Calculated properties

| Compound | Symmetry | Case | Method | Remark | Result |
|---|---|---|---|---|---|
| Nb2TaTiGe2 | P4mm, no. 99 | - | SevenNet-0 (machine-learned potential) | doubtful: the cell is unstable against strain in DFT | elastic constant C44 57.14 GPa; Poisson's ratio (Hill average) 0.394 |
| Hg4STe3 | R3m | - | r2SCAN+SOC | - | calculated band gap 0.00 eV |
| NaBSiS4 | I-4, no. 82 | - | SevenNet-l3i5 (machine-learned potential) | - | bulk modulus 42 GPa |
| Mg2CuAs2O8 | P-1, no. 2 | - | mTASK | - | largest spin moment on one atom 0.698 μB |
| RuYSi | P4/nmm, no. 129 | - | OFR2 | - | energy of formation -0.83 eV per atom |
| FePdCu2 | P4mm | +2% uniaxial strain along [100], other dimensions held | MGGAC | - | net moment 0.84 μB per atom |
| ordered In0.75Al0.25Sb | I-42m, no. 121 | - | PET-OMat-S (machine-learned potential) | without LO-TO splitting | top optical phonon 281 cm⁻¹ |
| SeAs2O6F2 | P-3, no. 147 | - | SevenNet-l3i5+D3(BJ) (machine-learned potential) | - | volume 14.7 Å³ per atom |